Computed values

Lu2YBiO6 [R3], on the lattice of Lu2BiSbO6 / r²SCAN / nearest-neighbor distance averaged over all atoms 2.228 Å / average Y-site bond length (3 nearest neighbors) 2.288 Å
cubic TiNbAl₄ [F4̄3m], in the LuNbAl₄ lattice / PBEsol / nearest-neighbor distance averaged over all atoms 2.773 Å / average Ti-site bond length (16 nearest neighbors) 3.112 Å
cubic CrC [Fm3̄m], (110) biaxial strain, ε∥ = +1.6%, ε⊥ = 0 / r²SCAN / nearest-neighbor distance averaged over all atoms 2.086 Å / shortest Cr–neighbor distance in the first coordination shell 2.086 Å / longest center-to-vertex distance in the Cr coordination polyhedron 2.102 Å
rock-salt NaBr, +3.38% [110]/[001] shear strain / r²SCAN / nearest-neighbor distance averaged over all atoms 2.974 Å / shortest Na–neighbor distance in the first coordination shell 2.974 Å / longest center-to-vertex distance in the Na coordination polyhedron 2.974 Å
monoclinic Cu₂Al [C2/m], in the Ag₂Al lattice / r²SCAN / nearest-neighbor distance averaged over all atoms 2.746 Å / average Cu-site bond length (12 nearest neighbors) 2.854 Å
rhombohedral MgCN₂ [R3̄m], uniaxial strain ∥ [0001]: +1%, transverse dimensions constant / HSE06 / nearest-neighbor distance averaged over all atoms 1.470 Å / shortest C–neighbor distance in the first coordination shell 1.223 Å / longest center-to-vertex distance in the C coordination polyhedron 1.223 Å
rhombohedral Ba₂SSe [R3̄m], in the Pb₂SSe lattice / PBEsol / nearest-neighbor distance averaged over all atoms 2.982 Å / average Ba-site bond length (6 nearest neighbors) 3.001 Å
cubic Sc₄P₃Se [Pm3̄m], in the Sc₄As₃Se lattice / r²SCAN / nearest-neighbor distance averaged over all atoms 2.737 Å / average P-site bond length (6 nearest neighbors) 2.737 Å
orthorhombic TiAl₂ [Cmmm], +2.25% [100]/[001] shear strain / r²SCAN / nearest-neighbor distance averaged over all atoms 2.721 Å / shortest Ti–neighbor distance in the first coordination shell 2.720 Å / longest center-to-vertex distance in the Ti coordination polyhedron 2.989 Å
rhombohedral Rb₃YCl₆ [R3̄], in the Rb₃LaCl₆ lattice / HSE06 / nearest-neighbor distance averaged over all atoms 2.881 Å / average Y-site bond length (6 nearest neighbors) 2.665 Å
Sn4GeSi3 [R3m], +4.5% shear strain between [1-100] and [0001] / r²SCAN / nearest-neighbor distance averaged over all atoms 2.555 Å / shortest Sn–neighbor distance in the first coordination shell 2.600 Å / longest center-to-vertex distance in the Sn coordination polyhedron 2.790 Å
orthorhombic SrCa₂SiCl₂ [Immm], in the SrPb₂SiCl₂ lattice / r²SCAN+rVV10 / nearest-neighbor distance averaged over all atoms 3.037 Å / average Ca-site bond length (2 nearest neighbors) 2.879 Å